monoclinic HfO2 in No. 14, oxygen–hydrogen defect pair (O_i–H_i), charge 0, spin 1/2, about C1 symmetry, nucleus: Hf with 7 O at 2.04 to 2.24 Å, 4.32 Å from the atom with the most spin / HSE06 hybrid DFT (remark: this charge is never the stable one; the isotropic part lacks core polarization) / principal ¹⁷⁷Hf hyperfine value (smallest in size): 5.51 MHz / principal ¹⁷⁷Hf hyperfine value (middle in size): 5.54 MHz / principal ¹⁷⁷Hf hyperfine value (largest in size): 8.84 MHz